First-principles data

crystal  symmetry  system  method  remark  result
monoclinic BiCuO₂  P2₁/m, monoclinic  bismuth antisite on the copper site  r2SCAN+rVV10 with HSE06 band edges  further charges may be stable  transition level above valence band (+2/+1) 1.78 eV; transition level below conduction band (+2/+1) 0.05 eV; transition level above valence band (+1/0) 1.82 eV; transition level below conduction band (+1/0) 0.01 eV
LiGaW2O8  P2/c  Si on Ga's site  HSE  further charges may be stable  transition level above valence band (+1/0) 3.91 eV; transition level below conduction band (+1/0) 0.78 eV
Hf7ZrO16  P-1  O vacancy, site 2i at 0.24 0.95 0.36  HSE  further charges may be stable  transition level above valence band (+2/+1) 3.55 eV; transition level below conduction band (+2/+1) 2.04 eV; transition level above valence band (+1/0) 4.10 eV; transition level below conduction band (+1/0) 1.49 eV
hexagonal strontium monoaluminate  P6₃, hexagonal  native oxygen interstitial  DD-RSH-CAM  further charges may be stable  transition level above valence band (0/-1) 4.15 eV; transition level below conduction band (0/-1) 4.04 eV; transition level above valence band (-1/-2) 4.81 eV; transition level below conduction band (-1/-2) 3.37 eV
monoclinic SrY₂F₈  C2/m, monoclinic  fluorine-site vacancy, 8j site at (0.19, 0.14, 0.57)  DD-RSH-CAM  further charges may be stable  transition level above valence band (+1/0) 10.39 eV; transition level below conduction band (+1/0) 2.66 eV; transition level above valence band (0/-1) 10.89 eV; transition level below conduction band (0/-1) 2.17 eV
orthorhombic Rb₂CuTaSe₄  Fddd, orthorhombic  tungsten on the tantalum site  r2SCAN+rVV10 with HSE06 band edges  -  transition level above valence band (+1/0) 1.51 eV; transition level below conduction band (+1/0) 1.40 eV; transition level above valence band (0/-1) 2.52 eV; transition level below conduction band (0/-1) 0.38 eV
antimonselite (diantimony triselenide)  -  boron on the antimony site, 4c (0.03, 0.25, 0.17)  DD-RSH-CAM  further charges may be stable  transition level above valence band (0/-2) 1.12 eV; transition level below conduction band (0/-2) 0.26 eV
hexagonal InGaO3  P63/mmc  Cl on O's site, site 4f at 1/3 2/3 0.09  r2SCAN with HSE06 band edges  -  transition level above valence band (+1/0) 3.25 eV; transition level below conduction band (+1/0) 0.02 eV
monoclinic hafnium(IV) oxide  P2₁/c, monoclinic  tin on the hafnium site  HSE  -  transition level above valence band (+1/0) 0.16 eV; transition level below conduction band (+1/0) 5.53 eV; transition level above valence band (0/-2) 4.54 eV; transition level below conduction band (0/-2) 1.15 eV
orthorhombic La₄SiO₈  Pnma, orthorhombic  carbon on the oxygen site, 4c (0.34, 0.25, 0.76)  r2SCAN with HSE06 band edges  further charges may be stable  transition level above valence band (+4/+3) 2.31 eV; transition level below conduction band (+4/+3) 3.40 eV; transition level above valence band (+3/0) 2.67 eV; transition level below conduction band (+3/0) 3.03 eV; transition level above valence band (0/-1) 2.73 eV; transition level below conduction band (0/-1) 2.97 eV
trigonal SrMg₂As₂  P3̄m1, trigonal  carbon on the arsenic site  HSE  further charges may be stable  transition level above valence band (0/-1) 0.45 eV; transition level below conduction band (0/-1) 1.50 eV
LaBiCu2O2Se2  P4mm  O vacancy  HSE  further charges may be stable  transition level above valence band (+2/0) 0.55 eV; transition level below conduction band (+2/0) 0.46 eV
cubic yttrium sesquioxide  -  aluminum–germanium defect pair (Al_Y–Ge_Y)  HSE  some electrons of Al_Y–Ge_Y(-3) may be the host's own; some electrons of Al_Y–Ge_Y(-5) may be the host's own; Al_Y–Ge_Y(-5) may not be converged  transition level above valence band (-3/-5) 5.50 eV; transition level below conduction band (-3/-5) 0.16 eV
tetragonal tin(II) oxide  -  oxygen-site vacancy  HSE  -  transition level above valence band (+2/0) 0.28 eV; transition level below conduction band (+2/0) 0.34 eV
triclinic Rb₃Pr₃P₄S₁₆  P1̄, triclinic  chlorine on the sulfur site, crystallographic site 2i, (x, y, z) = (0.27, 0.08, 0.7)  HSE  4f levels left out  transition level above valence band (+1/-1) 1.63 eV; transition level below conduction band (+1/-1) 1.64 eV
monoclinic RuPS  P2₁/c, monoclinic  interstitial hydrogen  DD-RSH-CAM  -  transition level above valence band (+1/0) 0.70 eV; transition level below conduction band (+1/0) 0.34 eV; transition level above valence band (0/-1) 0.89 eV; transition level below conduction band (0/-1) 0.15 eV
orthorhombic Sr₂TbAlSe₅  Cmc2₁, orthorhombic  lanthanum on the strontium site, site 4a: 0 0.12 0  r2SCAN+rVV10 with HSE06 band edges  further charges may be stable; 4f levels left out  transition level above valence band (+1/0) 2.42 eV; transition level below conduction band (+1/0) 0.04 eV
PbFCl-type strontium chloride fluoride  -  sulfur on the fluorine site  r2SCAN with HSE06 band edges  -  transition level above valence band (+3/+2) 0.61 eV; transition level below conduction band (+3/+2) 6.76 eV; transition level above valence band (+2/+1) 1.27 eV; transition level below conduction band (+2/+1) 6.10 eV; transition level above valence band (+1/0) 2.48 eV; transition level below conduction band (+1/0) 4.89 eV
half-Heusler YPdSb  -  selenium on the antimony site  HSE  -  transition level above valence band (+1/0) 0.41 eV; transition level below conduction band (+1/0) 0.03 eV
monoclinic ZrSi₂O₆  C2/c, monoclinic  silicon antisite on the zirconium site  r2SCAN with HSE06 band edges  further charges may be stable  transition level above valence band (+1/0) 1.27 eV; transition level below conduction band (+1/0) 5.52 eV
hexagonal BaGeTeO₆  P6̄c2, hexagonal  oxygen-site vacancy  HSE  further charges may be stable  transition level above valence band (+2/+1) 2.24 eV; transition level below conduction band (+2/+1) 2.71 eV; transition level above valence band (+1/0) 2.32 eV; transition level below conduction band (+1/0) 2.63 eV
rhombohedral CuSbS₃  R3̄, rhombohedral  tungsten on the antimony site  r2SCAN+rVV10 with HSE06 band edges  -  transition level above valence band (+1/0) 0.63 eV; transition level below conduction band (+1/0) 0.24 eV; transition level above valence band (0/-1) 0.86 eV; transition level below conduction band (0/-1) 0.01 eV
monoclinic dibarium titanate  P2₁/c, monoclinic  native titanium interstitial  r2SCAN with HSE06 band edges  -  transition level above valence band (-2/-3) 5.66 eV; transition level below conduction band (-2/-3) 0.08 eV
defect chalcopyrite CdAl₂Te₄  -  interstitial hydrogen  DD-RSH-CAM  -  transition level above valence band (+1/-1) 1.44 eV; transition level below conduction band (+1/-1) 1.45 eV